compound	space group	method	weight resistivity due to phonon scattering (T = 300 K) [μΩ cm g/cm³]
Y3GeTe2	No. 71	derived from the Boltzmann equation for a metal (on r²SCAN's electron-phonon coupling, with PBEsol's spin-orbit correction)	146.4